DFT results

Compound & Symmetry & Case & Functional & Result & experiment \\
\hline
alpha-GeTe & R3m & +2.4% uniaxial strain along [0001], other dimensions held & RPBE & lowest zone-center optical phonon frequency (negative if imaginary) 109.9 cm-1 & - \\
YbMg2Sb2 & P-3m1 & -1.5% biaxial strain in the (0001) plane & DFT (PBEsol) & lowest zone-center optical phonon frequency (negative if imaginary) 82.26 cm-1 & - \\
CrZr3N4 & R-3m & - & MACE-MPA-0 (machine-learned potential) & lowest zone-center optical phonon frequency (negative if imaginary) 97.33 cm-1 & - \\
beta-PbO2 & - & +1.6% uniaxial strain along [110], other dimensions held & PET-OMat-S (machine-learned potential) & lowest zone-center optical phonon frequency (negative if imaginary) -55.23 cm-1 & - \\
Zr2HfO6 & P-3m1 & at 2.5 GPa & MACE-MPA-0 (machine-learned potential) & lowest zone-center optical phonon frequency (negative if imaginary) 87.44 cm-1 & - \\
ordered Sc0.5In0.25Al0.25N & P2/m & -1% biaxial strain in the (001) plane & DFT-LDA & lowest zone-center optical phonon frequency (negative if imaginary) 156.8 cm-1; one-third of the trace of the high-frequency dielectric tensor 8.407; directionally averaged long-wavelength refractive index 2.899 & - \\
hexagonal GaN & - & at 8 GPa & DFT (PBEsol) & lowest zone-center optical phonon frequency (negative if imaginary) 134.2 cm-1; one-third of the trace of the high-frequency dielectric tensor 5.634; directionally averaged long-wavelength refractive index 2.374; optical anisotropy Δn (ne − no) 0.038 & GaN (P63mc) at ambient pressure: refractive index = 2.5 (298 K); GaN (wurtzite, P63mc) at ambient pressure: electronic permittivity = 5.35 (high-frequency) \\
CoPdF4 & Cmmm & - & SevenNet-0 (machine-learned potential) & lowest zone-center optical phonon frequency (negative if imaginary) 67.99 cm-1 & - \\
Co2P & Fm-3m & - & DFT (PBE) & lowest zone-center optical phonon frequency (negative if imaginary) 298.0 cm-1 & - \\
In2GaP3 & I-4m2 & -1% biaxial strain in the (001) plane & r2SCAN meta-GGA & lowest zone-center optical phonon frequency (negative if imaginary) 66.84 cm-1 & - \\
ordered Sc0.5Al0.5N & P3m1 & on the lattice of ScGaN2 & DFT (PBEsol) & lowest zone-center optical phonon frequency (negative if imaginary) 202.4 cm-1; one-third of the trace of the high-frequency dielectric tensor 5.960 & - \\
TiAl3N4 & Pm & - & MACE-MPA-0 (machine-learned potential) & lowest zone-center optical phonon frequency (negative if imaginary) 175.4 cm-1 & - \\
Pb3ZrTi2O9 & Pm & - & MACE-MPA-0+D3(BJ) (machine-learned potential) & lowest zone-center optical phonon frequency (negative if imaginary) 28.62 cm-1 & - \\
rhombohedral KNbO3 & - & at 4 GPa & DFT (PBEsol) & lowest zone-center optical phonon frequency (negative if imaginary) 164.3 cm-1; one-third of the trace of the high-frequency dielectric tensor 5.760; directionally averaged long-wavelength refractive index 2.400 & KNbO3 (Amm2) at ambient pressure: electronic permittivity = 4.69, refractive index = 2.33 (at 633 nm) \\
ordered Mg0.5Cd0.25Zn0.25O & P4/mmm & - & DFT (PBEsol) & lowest zone-center optical phonon frequency (negative if imaginary) 111.2 cm-1 & - \\
InYAlN3 & Cm & - & PET-OMAD-S (machine-learned potential) & lowest zone-center optical phonon frequency (negative if imaginary) 79.56 cm-1 & - \\
CuSiP2 & I-42d & - & PET-OMat-S (machine-learned potential) & lowest zone-center optical phonon frequency (negative if imaginary) 95.30 cm-1 & - \\
CdTiO2S & P4/mmm & - & RPBE & lowest zone-center optical phonon frequency (negative if imaginary) -259.0 cm-1 & - \\
ordered Al0.5In0.5N & P-4m2 & on the lattice of ScInN2 & revPBE & lowest zone-center optical phonon frequency (negative if imaginary) 181.8 cm-1 & - \\
NbWO4 & Cmmm & - & PET-MAD-S 1.6 (machine-learned potential) & lowest zone-center optical phonon frequency (negative if imaginary) 108.3 cm-1 & - \\
ordered Si0.125Ge0.875 & P-43m & +1.6% biaxial strain in the (111) plane, other dimensions held & GFN1-xTB (tight binding) & lowest zone-center optical phonon frequency (negative if imaginary) 66.50 cm-1 & - \\
SnGeSi4N8 & Pm & - & PET-OMAD-S (machine-learned potential) & lowest zone-center optical phonon frequency (negative if imaginary) 103.1 cm-1 & - \\
NdAuCd & P63/mmc & - & MACE-MPA-0 (machine-learned potential) & lowest zone-center optical phonon frequency (negative if imaginary) 32.53 cm-1 & - \\
cubic RuTe2 & - & +2% biaxial strain in the (001) plane & PET-OMat-S (machine-learned potential) & lowest zone-center optical phonon frequency (negative if imaginary) 88.28 cm-1 & - \\